Computed values

We ran rev-vdW-DF2//r2SCAN+rVV10 on the reaction NMe3 → C3H8N* + H* (by C-H scission; NMe3 = trimethylamine) on clean Cu(111) (0.88 nm² surface unit cell) (remark: r2SCAN+rVV10 missed its lab check on barriers) and found that its reaction barrier from the adsorbed state is 1.11 eV and its ΔETS (vs. separated reactants) is 0.31 eV.

When interstitial O in amorphous In-Ga oxide (In:Ga = 1:2) (Fermi level at the conduction band minimum, against ½O2) is calculated with r²SCAN (remark: a learned potential made the glass; not checked against measurements, and a related check on crystals missed), the root-mean-square deviation of the formation energy from its site average, charge 0 is 0.28 eV and the root-mean-square deviation of the formation energy from its site average, charge -2 is 0.31 eV.

We ran TASK on a Ga vacancy near the interface of Al2O3 on GaN(0001) (1.6 Å deep in GaN from interface 2, the N-polar (000-1) face of GaN in contact with Al2O3, 4-fold N coordinated) (remark: one site in one model; a metastable level in HSE06; the defect moves or rebonds away from this site; the same calculation in HSE06 missed its lab check) and found that its Et − Ev (+2/+1), GaN is 1.07 eV, its Et − Ev (+2/0), GaN is 0.79 eV and its Et − Ev (+1/0), GaN is 0.50 eV.

When Si adatom on Ru(10-11) is calculated with optB88-vdW//rev-vdW-DF2 (remark: the same calculation in rev-vdW-DF2 missed its lab check), the formation energy ΔEf with respect to gaseous SiH4 and H2 is -1.90 eV.

When the band of the Ge-H stretch of GeH bonded to Ge and two Si (one mode per cell) at the reacting site after the step SiH4(g) → SiH3* + H* (at the two atoms of one dimer (bare Ge and bare Ge)) on otherwise H-terminated Si(001)-2×1 (2.4 nm² supercell) is calculated with r2SCAN+rVV10 (remark: the product may have lower forms), the wave number (harmonic) is 2059 1/cm, the anharmonic frequency (Morse estimate) is 1979 1/cm and the harmonic vibrational frequency upon H-to-D isotopic substitution is 1466 1/cm.

When Al/Ir-terminated IrAl(110) with N at the transition state for inward diffusion (2.0 N/nm², most stable surface site ↔ most stable subsurface site within the top 2.15 Å) is calculated with rev-vdW-DF2, the wavenumber ν̃ of the lower of two localised N modes across the path in a static lattice is 506 1/cm and the N local vibrational mode (LVM) frequency, higher of two normal to the migration path, host frozen is 663 1/cm.

When the gas-phase dissociation TiCl3(StBu)⁺ → TiCl3 + StBu⁺ (rearranged) is calculated with ωB97M-V//ωB97X-D3(BJ) (remark: not checked against measurements; the ion is at best metastable), the E_diss at 0 K is -0.16 eV.

We ran r2SCAN+rVV10 on the reaction N-H* + AlEt3 → N-AlEt2* + C2H6 (first ligand exchange) on β-Si3N4(0001) with 6.0 surface NH2 and 6.0 surface NH species per square nanometre (surface cell area 1.50 nm²) (remark: this method missed its lab check on barriers) and found that its energy barrier measured from the adsorbed state is 1.15 eV, its relative energy of the transition state (zero = separated reactants) is -0.48 eV and its reverse barrier height with respect to the products in their adsorbed state is 1.22 eV.